Calculated properties

* dissociation of adsorbed WOCl3 into adsorbed WOCl2 and Cl on W(110): rev-vdW-DF2 (remark: further bonds break past the saddle) breaking W-Cl bond distance at the TS 2.77 angstrom, magnitude of the imaginary frequency at the transition state in the rigid-slab approximation 21 cm-1, q_ads(TS), net Bader charge -1.57 e, ZPE correction to Ea,fwd -0.02 eV
* WO2Cl2(a) + Si(a) → WO2Cl(a) + SiCl(a) on tetragonal WSi2(112) (Si-terminated): rev-vdW-DF2 (remark: the surface itself rearranges) breaking W-Cl bond distance at the TS 2.54 angstrom, Cl–Si distance in the transition state, forming bond 2.62 angstrom, magnitude of the imaginary frequency at the transition state in the rigid-slab approximation 88 cm-1, q_ads(TS), net Bader charge -1.84 e, ZPE correction to Ea,fwd -0.02 eV